Simulation summary

Crystal	System	Theory	Remark	Ionization potential (IP) [eV]
ordered In0.75Ga0.25S	nanosheet, +0.5% in-plane biaxial strain	DFT-PBEsol	doubtful	6.40
PtSSe	sheet, +2% biaxial strain in its plane	DFT-PBEsol	-	5.79
cadmium iodide	nanosheet	DFT (r2SCAN)	-	6.69
SnHfS4	nanosheet	optB88-vdW	-	6.57
BiSbSeTe2	nanosheet	DFT (r2SCAN)	doubtful	5.26
ZrSSe	nanosheet	DFT-PBEsol	doubtful	5.75
W2Se3S	sheet, +2% uniaxial strain along a shortest lattice vector	DFT-PBE	-	5.24
La2OSe2	nanosheet	DFT-PBE	-	4.70
NbOBrI	sheet	DFT-PBE	-	5.33
tin selenide	nanosheet	DFT-PBE	doubtful: the k-points may have missed a band edge, or a crossing of bands	4.12
WTiMoS6	sheet, +1% uniaxial strain in its plane, at right angles to a shortest lattice vector, other dimensions held	optB86b-vdW	-	6.26
PdSeO3	sheet	DFT-PBEsol	-	5.31
lead(II) oxide	nanosheet	hybrid DFT (HSE06)	-	5.26
BiInSe3	nanosheet, ΔL/L_0 = +3.6% along the in-plane direction orthogonal to a shortest lattice vector, other dimensions clamped	DFT (LDA)	-	6.08
Sn2TiS6	nanosheet	DFT-PBEsol	-	6.66
SnPtS4	nanosheet	DFT-PBE	-	6.07
ordered Hf0.5Zr0.5S2	nanosheet	PBE+SOC	-	6.38
Bi2Sb4Se3Te6	nanosheet, +4% in-plane biaxial strain	DFT (r2SCAN)	-	5.51
molybdenum diselenide	nanosheet, +1% in-plane biaxial strain	DFT (LDA)	-	5.62
GeBi2SeTe3	nanosheet	DFT (r2SCAN)	doubtful	4.69
antimony selenide	nanosheet	DFT-PBE	-	5.22
BiSb3Se3Te3	nanosheet, +2.4% in-plane biaxial strain	DFT-PBE	doubtful	5.07
GeBi2Te4	sheet	DFT-PBE	-	5.12
Sb4S3SeTe2	sheet	HSE06@PBE	doubtful	5.36